Calculations on Bi replacing Ca (Bi_Ca) (next to 2 Se and 4 Te) in ordered CaTe₀.₇₅Se₀.₂₅ (space group Pm3̄m) (x_Bi = 6.25%) with RPBE (remark: doubtful) yield a total spin moment per cell of 1 μB.
With HSE06+D3(BJ), we obtain for ordered Li₂Zn₀.₅Cd₀.₅Cl₄ (space group F4̄3m) a calculated band gap of 5.52 eV.